PBEsol on r2SCAN+rVV10 geometries gives a slab model of the orthorhombic Pca21 Hf0.5Zr0.5O2 (001) surface (free-standing, 6 cation layers) (polar axis c, Hf and Zr in alternate planes, with 1 × (O replaced by NH) on each face per 26 Å² cell, faces named by its polarization as cut) (remark: not checked against measurements; the film left that phase as it relaxed, and what it became depends on the search) an excess energy normalised to surface area, averaged over both sides, taking the crystal and free NH3 and H2O at 0 K as zero of 2.071 J/m2 and an excess energy over the bulk monoclinic (P21/c) polymorph and free NH3 and H2O molecules at 0 K of 625.6 meV per cation.
one-shot HSE06 on r2SCAN+rVV10 orbitals and geometries predicts that a free-standing (111) film of 5 cation layers cut from polar orthorhombic (Pca21) HfO2 (polar axis c, with 2 × (OH⁻ added on the positive face and H⁺ added on the negative face) per 45 Å² cell) (remark: not checked against measurements; includes the effect of the field from its faces' net charge) has a surface excess energy per unit area relative to the parent crystal and gaseous H2O at 0 K, averaged over both sides of 0.810 J/m2, a total energy referenced to the bulk monoclinic (P21/c) crystal and isolated H2O molecules at T = 0 K of 299.0 meV per cation and an E(products) − E(reactants) per pair of charges put on the faces when the bare slab takes up H2O of -1.533 eV.
LDA on r2SCAN+rVV10 geometries predicts that a slab model of the orthorhombic Pca21 ZrO2 (100) surface (free-standing, 2 cation layers) (polar axis: c, adsorbates: none) (remark: not checked against measurements; the film left that phase as it relaxed, and what it became depends on the search) has a surface excess energy per unit area relative to the parent crystal, averaged over both sides of 1.548 J/m2, an energy with respect to the bulk monoclinic (P21/c) phase of 1283.8 meV per cation and an unsigned vacuum potential jump ΔV_vac between opposite faces of 0.00 eV.